Calculations on nitrogen adatom on NH-precovered iridium (211) (9.1 × 10¹⁴ NH per cm²) (surface cell area 1.09 nm²) with r2SCAN+rVV10//rev-vdW-DF2 (remark: the same calculation in rev-vdW-DF2 missed its lab check on clean surfaces) yield a ΔE$_{form}$ (ref. NH$_3$(g) and H$_2$(g)) of 1.54 eV and a change in adsorption energy relative to the clean surface (positive = weaker binding) of 1.32 eV.